First-principles data

r2SCAN+rVV10 + harmonic transition-state theory on rescaled r2SCAN geometries and vibrations predicts that H migration by the interstitial mechanism in HfB2 (P6/mmm) (no tunneling, in the fastest direction, within the (001) plane) (remark: not checked against measurements) has a base-10 logarithm of the diffusivity D (m²/s) at 100 °C of -14.6, a base-10 logarithm of the diffusivity D (m²/s) at 400 °C of -11.1, a base-10 logarithm of the diffusivity D (m²/s) at 800 °C of -9.5, a diffusion activation energy Q (from the slope of the Arrhenius plot at 400 °C) of 0.57 eV and a log₁₀ of the diffusivity prefactor in m²/s at 400 °C of -6.8.
RPBE ΔSCF on r2SCAN+rVV10 geometries predicts that a surface Ir atom (bonded to 9 Ir, and to C of the adsorbate; 0.2 Å above the adsorbate-free surface's top heavy atom; one of 2 alike) beside reacted GaEt3 (split into C2H5Ga (on Ir) and 2 × C2H5 (on Ir)) on adsorbate-free Ir(111) (coverage 0.98 per nm²) (remark: its lab check passed, but had no case like this; other products may be lower) has an Ir 4f7/2 BE (vs. EF, one-point calibration to experiment) of 60.47 eV and an Ir 4f7/2 relative binding energy (substrate line set to zero) of -0.34 eV.
PBEsol on r2SCAN geometries gives Be diffusion by exchange with a vacancy in Ru₂Al₃ (I4/mmm) (on Ru's site, paired with a vacancy of Ru) (remark: not checked against measurements; activation energies built on it missed their lab check) a barrier to migration parallel to the (001) plane of 3.14 eV, an upper bound on the 3D migration barrier of 5.50 eV and a highest saddle-point energy for solute jumps, relative to the most stable solute–vacancy pair of 3.14 eV.
ωB97X-D3(BJ) gives an intermediate of the gas-phase silylation Mo(CH2CHCH2)Cp(CO)2 + Si2Cl6 → Mo(SiCl3)Cp(CO)2 + SiCl3CH2CHCH2 (singlet, whose only reacting bonds are the old Mo-C and the new Mo-Si, off the path) a Mo–C distance (bond broken in the reaction) of 2.32 angstrom, a Mayer bond order of the reaction's scissile Mo–C bond of 0.97, a length of the silicon–silicon bond that breaks during the reaction of 3.64 angstrom, a Mayer bond order of the silicon–silicon bond that breaks during the reaction of 0.00, a Mo-Si internuclear distance for the bond formed in going from reactants to products of 2.51 angstrom and a MBO of the Mo–Si bond that forms in the reaction of 0.89.
r2SCAN ΔSCF predicts that the O atom (of those within 4 Å) whose 1s level changes most at interstitial H (charge -1) in In-Ga-Zn oxide (amorphous, 2:1:2 metal atomic ratio) (remark: not checked against measurements; a learned potential made the glass; without the cell's charged background, about 0.2 eV higher per unit of positive charge; some sites aren't minima in HSE06; some sites include a lasting rearrangement of the glass; most sites probably have a lower form) has a site-averaged oxygen 1s core-electron binding energy shift (ΔCEBE) for the 4 sites bonded to 1 indium and 3 zinc atoms, relative to the oxygen mean in the defect-free film of -0.38 eV.
r2SCAN+rVV10 gives the reaction Y-O-H* + SiH3(NiPr2) → Y-O-SiH3* + HNiPr2 (next cycle's ligand exchange; following O-H* + YCp3 → O-Y(C5H5)2* + CpH and then O-Y(C5H5)2* + H2O → O-Y(C5H5)(OH)* + CpH and then O-Y(C5H5)(OH)* + H2O → O-Y(OH)2* + CpH; the grafted Y is bonded to three O and one OH of the surface) on α-cristobalite SiO₂(101) surface with 4.9 single silanol groups/nm² (1.63 nm² cell) (remark: a surface group had already gained or lost an atom, unlike in the equation; the reference surface relaxed to a lower form; the starting fragment isn't quite the equation's) a saddle-point distance R(H···N) of the bond formed in the reaction of 1.40 angstrom, a saddle-point distance R(Si···O) of the bond formed in the reaction of 1.69 angstrom, a TS bond length of the scissile O-H bond of 1.17 angstrom, a TS bond length of the scissile Si-N bond of 2.03 angstrom and a lower limit on νi of the TS imaginary mode of 1168 1/cm.
DD-PBE0 on HSE06 geometries predicts that the La_Zr-Y_Hf associate in ordered Hf₀.₅Zr₀.₅O₂ (Pc) (polar orthorhombic phase, Hf and Zr in alternate (001) planes, charge -1, spin 1/2, about C1 symmetry) (remark: this charge is never the stable one) has a total spin-up minus spin-down population of the Hf atoms of -0.01 electrons, a total spin-up minus spin-down population of the La atoms of 0.03 electrons, a total spin-up minus spin-down population of the O atoms of 0.99 electrons, a total spin-up minus spin-down population of the Y atoms of 0.00 electrons and a total spin-up minus spin-down population of the Zr atoms of -0.02 electrons.
RPBE//rev-vdW-DF2 gives the dissociation of adsorbed SiH₃N(CH₃)₂ into adsorbed SiH₂N(CH₃)₂ and adsorbed H on the Si-terminated (111) surface of CoSi₂ precovered with 3.4 ethylcyclopentadienyl (EtCp) per nm² (1.49 nm² cell) (remark: the layer has a lower arrangement that the search missed; the barrier may be too high, as the path starts above the reactants' lowest state; the clean surface was searched harder than the layer; it binds differently on the clean surface; the clean surface's cell may differ in width; the clean surface's value is doubtful) an ETS(covered) − ETS(clean), both relative to the gas phase of 2.77 eV.
hybrid DFT (HSE06) predicts that Hf on Al's site next to interstitial H in theta-Al2O3 (C2/m) (charge -1, spin 1/2, on the Al site with 6 O at a mean 1.93 Å, about Cs symmetry, nucleus: Hf with 1 H at 1.96 Å and 6 O at 2.03 to 2.30 Å, part of the defect and with the most spin) has a spin-up minus spin-down electron count in the atom's Voronoi cell of 0.354 electrons, a spin-up minus spin-down s occupation in the atom's PAW sphere of 0.005 electrons, a p-projected spin magnetization within the atom's PAW sphere of 0.007 electrons and a d-projected spin magnetization within the atom's PAW sphere of 0.318 electrons.
RPBE at r2SCAN's lattice predicts that the B_Ge-V_Si associate in zinc blende Si₀.₅Ge₀.₅ (F4̄3m) (an ordered alloy, charge 0, C3v symmetry) (remark: may depend on the cell's size and k-points) has an average distance between the defect B atom and 3 neighboring Si atoms of 2.021 angstrom.
hybrid DFT (HSE06) predicts that Pd_Al in AlN (net spin 2 μB at charge -1 and 1 μB at charge -2) (remark: such values missed their lab check) has a spectral width of the emission at T = 0 K (e⁻ capture, initial q = -1) of 0.47 eV and an emission linewidth at 0 K for hole capture by the -2 charge state of 0.48 eV.
r2SCAN ΔSCF on HSE06 geometries predicts that a Hf atom (bonded to 1 H at 1.83 Å and 6 O at 2.05 to 2.38 Å; bonded to the added H; 0.1 Å into the amorphous SiO2 from the interface) at interstitial H (charge -1; 1.8 Å into the amorphous SiO2 from the interface) in a stack of amorphous HfO2 on amorphous SiO2 (remark: atoms' shifts narrowly missed their lab check; one small model of the interface; the frozen core made Hf's shifts 21% too large in test molecules) has an EB(Hf 4f, with defect) − EB(Hf 4f, same atom without defect) of -0.89 eV.
r2SCAN ΔSCF predicts that the Al_Si-F_O associate in sinoite (Si₂N₂O) (charge 0, atom: N with 2 Si at 1.69 Å and 1 Al at 1.79 Å, 1.8 Å from the defect) (remark: such values missed their lab check) has a N 1s core-electron binding energy shift (ΔCEBE) relative to the pristine lattice of -0.73 eV, an initial-state term of ΔEB(N 1s) (defective minus perfect crystal) of -0.74 eV and a core-hole screening component of the nitrogen 1s XPS chemical shift vs. the defect-free crystal of 0.01 eV.
DFT (r2SCAN) predicts that an O atom (bonded to 1 Ga and 2 Zn; to 1 Ga and 3 Zn without the defect; 3.46 Å from the defect) at interstitial H (charge -1; as H on metal; nearest metals Ga at 1.5 Å, Zn at 2.2 Å, Ga at 2.7 Å, Ga at 3.2 Å and Zn at 3.7 Å) in amorphous Ga-Zn oxide (Ga:Zn = 2:1) (remark: not checked against measurements; a learned potential made the glass; usually not the lowest form at this charge; without the cell's charged background, about 0.2 eV higher per unit of positive charge; with the core hole its sign may differ) has an initial-state O 1s core-level binding energy shift relative to the O average in the defect-free film of -0.46 eV and an initial-state ΔBE(O 1s) vs. the same atom without the defect of -0.34 eV.
DFT (r2SCAN) gives an In atom (with a share of the trapped electrons; neighbours O at 2.16, 2.16, 2.29 and 2.34 Å; nearest metal In at 3.08 Å; 2.77 Å from the defect) at interstitial H (charge -1; as a hydroxyl; nearest metals Zn at 2.3 Å, In at 2.5 Å, In at 2.7 Å, In at 2.8 Å and In at 2.9 Å) in amorphous In-Zn mixed oxide with a molar In-to-Zn ratio of 2:1 (remark: such values missed their lab check, which had only other elements; a learned potential made the glass; it may ionize in a larger cell; metals trap two of the electrons, and in HSE06 such forms are almost never as stable as charge +1; the sign means little, as η is near 1) a ¹¹⁵In nuclear quadrupole coupling constant (C_Q) of 219 MHz and a ηQ of 0.81.
DD-r2SCAN gives the V_C-Hᵢ associate in 4H-SiC (on the hexagonal site of C, net spin 1 μB at charge +2 and 0 μB at charge +1, in a metastable form at charge +1) (remark: one charge is never the lowest (negative U); such values missed their lab check) a photon energy of vertical emission on electron capture at charge +2, if radiative of 1.85 eV, a vertical electron photoionization energy of the defect in charge state +1 of 3.21 eV, an Eem^vert (h⁺ capture, initial q = +1) of 0.29 eV and a vertical valence-band-to-defect transition energy, initial charge +2 of 1.65 eV.